Ge on Zn's site in ZnMoO4 (P2/c) was studied in the study of a defect in HSE06 (with r²SCAN's lattice and size correction), where its donor ionisation energy EC − ED calculated with HSE06 equals 0.39 eV and its min(ET − EV, EC − ET) for the deepest defect level in HSE06 equals 0.70 eV.
cubic Ba8Sr8Ca7MgMo8O48 (F-43m, #216) was studied in r²SCAN, where its heat of formation equals -2.91 eV per atom.
tetragonal Pr2Ni2In (P4/mbm, #127) was studied in r²SCAN, where its lowest E_f (antisite pair) equals 1.71 eV.
NaTaN2 (R-3m) was studied in G0W0@r²SCAN (with r²SCAN's spin-orbit coupling added), where its calculated min. direct gap (G0W0, incl. SOC) equals 2.86 eV and its calculated minimum direct gap minus fundamental gap from G0W0 with spin-orbit coupling equals 0.61 eV.
Within HSE06, triclinic Hg7In32CrSe24 (P1, #1) is found to have a calculated energy band gap of 0.00 eV.
Within DD-r²SCANH with spin-orbit coupling, orthorhombic LuSeBr (Pmmn, #59) is found to have an energy by which the lowest direct gap exceeds the band gap with the DD-r2SCANH functional of 0.03 eV.
Within RPBE, half-Heusler MgPdSb (F-43m, #216) is found to have a RPBE ΔE_ads(*O) of 0.32 eV.
rhombohedral In2Ti5N3 (R-3m, #166) was studied in PBEsol, where its cell volume per atom equals 13.1 Å3/atom.
Within r²SCAN, tetragonal HfNb4Sb4 (I4/m, #87) is found to have a heat of formation of -0.37 eV per atom.
Within r²SCAN+rVV10, Ta3S2 (I4/mmm) is found to have a ρ of 11.64 g cm⁻³, a signed distance to the hull of all other phases (positive above) of 140 meV/atom, an atomization energy per atom of 6.98 eV per atom and a Fermi-level density of states of 0.36 per eV per atom.
Within r²SCAN, Fe3Pd13 (Amm2) is found to have a ρ of 11.06 g cm⁻³, a signed distance to the hull of all other phases (positive above) of 17 meV/atom, an atomization energy per atom of 4.33 eV per atom and a Fermi-level density of states of 0.61 per eV per atom.
Within r²SCAN, the neutral rhodium vacancy (V_Rh) in cubic ZrRh2Cd (Fm-3m, #225) is found to have a change in total cell magnetization due to one vacancy of 0.00 μB.